Calculated properties

Co3NiSi8 (space group Pmmm, no. 47) (uniaxially strained by +1% along [001]) was studied in GFN1-xTB (tight binding), where its average volume per atom equals 14 Å3/atom.
Within MACE-MPA-0 (machine-learned potential), MgZnSc4O8 (space group F-43m, no. 216) is found to have a bulk modulus K of 149 GPa.
Within PBE, VNbO4 (space group Cmmm) (at 8 GPa) is found to have a calculated band gap of 0.0 eV.
Within r2SCAN, WVN2 (space group P4/mmm, no. 123) (remark: doubtful) is found to have a density of states within about 0.2 eV of the Fermi energy of 0.700 states/eV per atom and a mean magnitude of the group velocity on the Fermi surface of 4.592 10⁵ m/s.